Calculated properties

With rVV10, we obtain for ordered In₀.₅Al₀.₅S [Cm, no. 8] a unit-cell edge length a of 6.159 angstrom, a b-axis lattice constant of 12.13 angstrom, a c of 6.150 angstrom, a ρ of 3.406 g/cm^3, an average nearest-neighbor distance of 2.436 angstrom and an angle β between the conventional lattice vectors a and c of 119.1 °. With HSE06 hybrid DFT, we obtain for HgAl₂Se₂ (mercury aluminum selenide) [R-3m, no. 166] a V/N of 30 Å3/atom. Calculations on CrP4 [Immm] with HSE06 hybrid DFT (remark: doubtful: it relaxed to a cell whose proportions differ from the given one's by over 8%) yield a magnetic moment of 0.6 μ_B/atom. With DFT (PBEsol), we obtain for Gd₄O₄SeS [C2/m, no. 12] a K0 of 118 GPa.